First-principles data

- amorphous Ga2O3, O atom (bonded to 3 Ga; 2.77 Å from the defect) at interstitial H (charge +1; as a hydroxyl; nearest metals Ga at 2.4 Å, Ga at 2.5 Å, Ga at 2.7 Å, Ga at 3.0 Å and Ga at 3.5 Å): HSE06 on r2SCAN geometries (remark: such values missed their lab check; a learned potential made the glass; includes a lasting rearrangement of the glass) quadrupole coupling C_Q of ¹⁷O 4.80 MHz
- isolated Ne atom on free-standing pristine single-layer 1H-MoTe2, in the potential well within the aperture: r2SCAN+rVV10 size of the largest atomic moment that opposes the main one (in its PAW sphere) 0.69 μB, size of the largest atomic moment (in its PAW sphere) 0.69 μB
- amorphous SiO2 with one OH group to six Si (modelled as Si36O75H6), reaction Si-OH + H2S → Si-SH + H2O of one molecule with one Si-OH bond, at one 1.62 Å bond picked as typical, with the attacked Si bonded to 4 O, and the leaving O to 1 H and 1 Si at an angle of 114° to the bond, before the molecule comes: r2SCAN+rVV10 (remark: the glass is a bond-switching model) Bader charge of the attacked Si 3.25 e, Bader charge of the leaving O -1.46 e
- beta-silicon nitride, C-on-Si substitution next to a Ge-on-Si substitution (C_{Si}–Ge_{Si}), M_tot = 1 μ_B at q = +1, M_tot = 0 μ_B at q = 0, metastable state at q = 0: HISS (remark: other motions may carry the capture; one vibration describes it poorly; from an extrapolated curve; such barriers missed their lab check, and real ones can be far lower) Marcus capture barrier (electron capture at charge +1) 2.19 eV
- Au(C2H7NO)2(H2O)³⁺ (aq), square planar, singlet, ligand bound by 1 alcohol OH and 2 amine N, protonated at alcohol O and coordinated alcohol O; ligand, in any protonation state: ethanolamine: B3LYP-D4/C-PCM with no outer waters O-H bond length of the most positive H 0.979 Å, zero-point energy 608.6 kJ/mol, coordination number of Au 4
- step RhCl(CO)2* + B* → Rh(CO)2* + BCl* on Rh(211) with a preadsorbed B coverage of 10.3 nm⁻², 1.07 nm² surface supercell: r2SCAN+rVV10//rev-vdW-DF2 (remark: the same calculation in rev-vdW-DF2 missed its lab check on clean surfaces' barriers; it may split as it lands; the surface itself rearranges; the slab's lower magnetic state isn't used) activation barrier from the separately adsorbed reactants 1.11 eV
- α-aluminum oxide (R-3c, No. 167), Nb-on-Al substitution (Nb_{Al}), net spin moment: 0 μB for charge +2, 1 μB for charge +1: HSE06 hybrid DFT (remark: such barriers missed their lab check, and real ones can be far lower) Marcus capture barrier (electron capture at charge +2) 2.23 eV, classical capture barrier from the configuration-coordinate curves (hole capture at charge +1) 1.32 eV, Marcus capture barrier (hole capture at charge +1) 1.12 eV
- CH3CH(CH3)OH adsorbed on Ru(0001) precovered with 9.8 CO per nm², 1.02 nm² cell: rev-vdW-DF2 net Bader charge on the adsorbate 0.15 e, work function change on adsorption -0.84 eV, highest harmonic wavenumber of the adsorbate 3501 cm-1
- trigonal Al3Ni2 (P-3m1, No. 164), B at an interstitial site (B_{i}), alternative low-energy site, B coordinated by 3 Ni and 4 Al, host Al displaced off lattice sites, 1.22 Å from the nearest ideal Al site: r2SCAN meta-GGA vibrational energy ħω of B in the fixed host (lowest of three modes) 47 meV, vibrational energy ħω of B in the fixed host (middle of three modes) 47 meV, vibrational energy ħω of B in the fixed host (highest of three modes) 57 meV
- SiHBr3* → SiBr3* + H* on Si-terminated HfSi(210) (b < c < a): r2SCAN+rVV10//rev-vdW-DF2 (remark: not checked against measurements) reaction energy (each species adsorbed separately) -0.35 eV
- amorphous Ga-Zn oxide (Ga:Zn = 1:1), Ga atom (bonded to 4 O at 1.80 to 1.88 Å) (the higher in coupling of 2 such), defect-free, quenched sample 6: HSE06 on r2SCAN geometries (remark: such values missed their lab check; a learned potential made the glass; the sign means little, as η is near 1) quadrupole coupling C_Q of ⁷¹Ga -11.4 MHz
- outward diffusion of O at the Ir(111) surface, 1.7 O atoms/nm², from its most stable site 2.15 to 4.3 Å deep to that up to 2.15 Å deep: rev-vdW-DF2 (remark: not checked against measurements; magnetic, but relaxed without spin; the saddle leads to a state with a displaced host atom; not the effective barrier, as the route passes a lower minimum that would trap the atom) energy of the saddle point relative to the starting site (without zero-point energy) 2.11 eV
- Sn2 cluster adsorbed on clean TaC(100), lowest-energy structure found, unreacted with the surface: GGA-PBEsol (remark: the same calculation in r2SCAN+rVV10 missed its lab check) binding energy per atom against isolated adatoms (positive if bound) 0.08 eV, energy to detach one atom as an isolated adatom 0.16 eV
- (100)-oriented orthorhombic Hf0.5Zr0.5O2 on amorphous SiO2, Zr atom (bonded to 6 O at 1.97 to 2.48 Å; 2.2 Å from the defect's centre; 1.5 Å into the orthorhombic Hf0.5Zr0.5O2 from the interface) at an O vacancy with added 2 H (charge +4; 0.7 Å into the amorphous SiO2 from the interface) in a stack: HSE06 ΔSCF (remark: atoms' shifts narrowly missed their lab check; one small model of the interface; the alloy is an ordered stand-in; the passivant doesn't stay bonded at the defect) core-level Zr 3d binding-energy shift (relative to the same atom without the defect) 1.94 eV
- amorphous multicomponent oxide with In, Ga and Zn cations in a mole ratio of 1:2:1, O atom (bonded to 2 In, 1 Ga and 1 Zn; 3.92 Å from the defect) at an O vacancy holding two H (charge +2; as one H on metal and a hydroxyl; the missing O was bonded to 2 Ga and 1 Zn; nearest metals Ga at 1.7 Å, Zn at 2.1 Å, Ga at 2.9 Å, Ga at 3.1 Å and Zn at 3.3 Å): r2SCAN meta-GGA (remark: not checked against measurements; a learned potential made the glass; includes a lasting rearrangement of the glass; without the cell's charged background, about 0.2 eV higher per unit of positive charge; with the core hole its sign may differ) initial-state O 1s binding-energy shift (relative to its element's mean in the defect-free film) -0.09 eV, initial-state O 1s binding-energy shift (relative to the same atom without the defect) 0.05 eV
- α-Ga2O3:Ce (R-3c) with Ce_Ga on 3.12% of Ga sites, 1.3×10²¹ cm⁻³, regularly spaced neutral dopants, constrained to the pristine r2SCAN cell, no SO coupling: r2SCAN meta-GGA (remark: not checked against measurements; one dopant per cell can't show mixed charge states; dopant states pin the Fermi level, so the carrier count is an estimate) number of free electrons per dopant 0.22
- hydrogen-terminated silicon (110) with one Si-H bond per top-layer atom, etch step (*Si)(*SiH)2Si(OCH3) + HF(g) → (*Si)(*SiH)SiF(OCH3) + *SiH2 (HF breaking the Si-Si chain bond), 1.25 nm² supercell: r2SCAN+rVV10 (remark: this method missed its lab check on barriers) activation barrier (from the adsorbed state) 1.80 eV, transition-state energy (relative to the separated reactants) 1.42 eV, reverse barrier 1.71 eV
- clean (111) surface of Cu2O following HBr adsorption to a coverage of 7.3 molecules/nm², removal of one surface atom as CuBr(g), surface unit cell of 1.24 nm²: RPBE//r2SCAN+rVV10 (remark: not checked against measurements; a rebuilt layer, which a real surface needn't reach; an upper bound) removal energy (at the easiest site found, with any ligands taken from the surface) 0.78 eV
- amorphous Ga-Zn-O with Ga:Zn = 1:5, Zn atom (bonded to 4 O; 3.23 Å from the defect) at an O vacancy with one H 2.3 Å away (charge -1; as H on metal; the missing O was bonded to 2 Ga and 1 Zn; the metals nearest to the vacant site are Ga at 1.6 Å, Ga at 1.8 Å, Zn at 2.5 Å, Zn at 2.9 Å and Zn at 3.3 Å): r2SCAN meta-GGA (remark: such values missed their lab check; a learned potential made the glass; metals trap two of the electrons, and in HSE06 such forms are almost never as stable as charge +1) quadrupole coupling C_Q of ⁶⁷Zn 22.3 MHz, field-gradient asymmetry η 0.62
- the gas-phase ion-pair formation e⁻ + LaCp2(SH) → LaCp2⁺ + SH⁻ + e⁻: B2GP-PLYP-D3(BJ)//ωB97X-D3(BJ) (remark: not checked against measurements) thermochemical threshold energy at 0 K 6.53 eV
- oxygen vacancy near the HfO2/GaAs(110) interface, 0.8 Å into the amorphous HfO2 from interface 1, the upper (110) face of GaAs against HfO2, at a site bonded to 1 Ga + 2 Hf: HSE06 hybrid DFT (remark: one site in one model) net spin moment (charge state +1) 1 μB, shortest distance across the vacancy, Ga-Hf (charge state +1) 3.44 Å, largest Hirshfeld spin of one atom, on Ga (charge state +1) 0.30 μB
- InGaZnO4 (P2/m), Mg on Zn's site next to N on O's site, with its cations ordered, on the O site with 2 Ga + 2 Zn neighbours at a mean 1.99 Å, net spin 1 μB at charge +2 and 0 μB at charge +1, in a metastable form at charge +1: r2SCAN meta-GGA (remark: one charge is never the lowest (negative U); the pair isn't bound at some charges; from an extrapolated curve; such values missed their lab check) relaxation energy (charge +2, from the geometry of charge +1) 1.06 eV, Huang Rhys factor (charge +2, from the geometry of charge +1) 27
- amorphous Ga-Zn-O with Ga:Zn = 5:1, O atom (neighbours Ga at 1.84 Å (which has 3 O), Ga at 1.86 Å (4 O), Zn at 1.87 Å (4 O); 2.96 Å from the defect) at an O vacancy (charge 0; the missing O was bonded to 3 Ga; nearest metals Ga at 1.5 Å, Ga at 1.6 Å, Ga at 2.2 Å, Ga at 3.4 Å and Ga at 3.7 Å), spectrum broadened by 1 eV, photon energies calibrated using the experimental ZnO peak: LAK with a full core hole on r2SCAN geometries (remark: such values missed their lab check; a learned potential made the glass) onset of the O K-edge absorption (where the cross-section reaches 0.25 Mb) 532.80 eV, centroid of the O K-edge absorption (over 528 to 548 eV) 538.80 eV, peak energy of the O K-edge absorption (1st of 2 peaks) 535.1 eV, peak energy of the O K-edge absorption (2nd of 2 peaks) 537.0 eV
- zircon-type ZrSiO4, O-site vacancy (V_{O}), net spin moment: 0 μB for charge +2, 1 μB for charge +1: DD-r2SCAN (remark: one charge is never the lowest (negative U)) transition level above valence band (+2/+1) 4.32 eV, transition level below conduction band (+2/+1) 3.36 eV
- amorphous In-Zn-O with In:Zn = 1:1, O atom (neighbours Zn at 2.02 Å (which has 5 O), Zn at 2.05 Å (5 O), In at 2.23 Å (5 O), In at 2.31 Å (6 O); 2.51 Å from the defect) at an O vacancy with one H 2.0 Å away (charge -1; as H on metal; the missing O was bonded to 3 In and 1 Zn; the metals nearest to the vacant site are Zn at 1.5 Å, In at 2.0 Å, In at 2.3 Å, In at 2.8 Å and In at 3.0 Å): r2SCAN meta-GGA (remark: not checked against measurements; a learned potential made the glass; it may ionize in a larger cell; metals trap two of the electrons, and in HSE06 such forms are almost never as stable as charge +1; without the cell's charged background, about 0.2 eV higher per unit of positive charge; with the core hole its sign may differ) initial-state O 1s binding-energy shift (relative to its element's mean in the defect-free film) -0.83 eV, initial-state O 1s binding-energy shift (relative to the same atom without the defect) -0.50 eV
- bond scission in SiCl4* giving SiCl3* + Cl* on Si-terminated tetragonal WSi2(112) after adsorption of an additional 14.5 Si atoms nm⁻², 1.24 nm² surface supercell: r2SCAN+rVV10//rev-vdW-DF2 (remark: not checked against measurements; an adsorbed state may be short-lived; the surface itself rearranges; the search may have missed a lower arrangement of the layer) reaction energy (each species adsorbed separately) -1.69 eV
- Ar at the coincidence interface of Cu(111) with N-terminated TiN(111), substituting on the most compressed Cu site, one solute atom per 0.66 nm², matched at 4:3 surface cells, rotated by 30°, TiN strained by -2.4% and -2.4%: r2SCAN meta-GGA (remark: not checked against measurements; an idealized interface, with no sites tried inside the TiN) segregation energy from a substitutional site in bulk Cu (negative if bound) -0.34 eV
- adsorbed CH3 on the Al/Cu-terminated (001) facet of the η2 phase of CuAl (lattice parameters a > c > b): r2SCAN+rVV10//rev-vdW-DF2 (remark: the same calculation in rev-vdW-DF2 missed its lab check on binding energies) harmonic free energy of adsorption at 10 Pa (200 °C) -1.13 eV, harmonic free energy of adsorption at 10 Pa (300 °C) -0.91 eV, harmonic free energy of adsorption at 10 Pa (400 °C) -0.68 eV
- (101) facet of SiO2 (α-cristobalite) terminated by NH2 at an areal density of 4.9 nm⁻², band of the Hf-N stretch of N bonded to two C and Hf (mixed with the rock of NH2 bonded to Hf and Si; the lower in wavenumber of 2 such; one mode per cell) at the reacting site after the step N-H* + Hf(NEtMe)4 → N-Hf(NEtMe)3* + HNEtMe, 1.6 nm² supercell: GGA-PBEsol (remark: one of several forms of this termination; the product may have lower forms) mean length of the stretching bonds 2.063 Å
- ferroelectric orthorhombic hafnia, C-on-O substitution next to a Si-on-Hf substitution (C_{O}–Si_{Hf}), charge +1, spin 1/2, on the O site with 4 Hf at a mean 2.18 Å, about C1 symmetry, nucleus: O with 3 Hf at 2.07 to 2.13 Å, 2.67 Å from the atom with the most spin: HSE06 hybrid DFT (remark: the electron may be partly the host's own) net p spin on the atom (in its PAW sphere) 0.023 electrons
- adsorbate-free hexagonal-phase La2O3(0001), ordered monolayer of the sulfonic acid C10H5F17O3S (R-SO3H → RSO3* + H*, R = 1H,1H,2H,2H-perfluorodecyl, H* on a surface anion), molecular coverage 2.99 nm⁻², 2 per periodic cell: optB88-vdW on rev-vdW-DF2 geometries (remark: this kind of calculation missed its lab check; such changes were mostly too negative; includes a rearrangement of the surface) change in work function on coating (the step in the vacuum level, with no band bending) -0.47 eV
- bare (110)-oriented RuO2 surface, ordered monolayer of the carboxylic acid C7H6O2 (R-COOH → RCOO* + H*, R = phenyl, H* on a surface anion), molecular coverage 5.1 nm⁻², 2 per periodic cell: rev-vdW-DF2 (remark: not checked against measurements; r2SCAN+rVV10's magnetism here may be an artefact; not every molecule is bonded to the surface; protons moved, so the layer isn't quite the equation's product; without spin, though the layer may be magnetic) reaction energy per molecule (from the uncoated surface and the gas, negative if favourable) -2.11 eV, reaction energy per area (from the uncoated surface and the gas, negative if favourable) -10.8 eV/nm²